Simulation summary

When RhCu3Ag2 (space group Amm2) is calculated with PET-OMat-S (machine-learned potential) (remark: without LO-TO splitting), the highest optical phonon frequency at Γ is 214 cm⁻¹. When La2Pt8NiPd (space group P6/mmm) is calculated with r2SCAN, the average volume per atom is 18 A^3/atom.